- AsCl₆Li₂Rb (R-3): LAK direction-averaged hole mass mh (harmonic mean) 4.489 mₑ